DFT results

Within r2SCAN, V2Co2Ir2ZnAl in P-4m2 is found to have an imaginary dielectric function ε2 (interband only) at 0.5 eV of 20, an imaginary dielectric function ε2 (interband only) at 0.75 eV of 26, an imaginary dielectric function ε2 (interband only) at 1 eV of 33, an imaginary dielectric function ε2 (interband only) at 1.25 eV of 30, an imaginary dielectric function ε2 (interband only) at 1.5 eV of 23 and an imaginary dielectric function ε2 (interband only) at 2 eV of 28.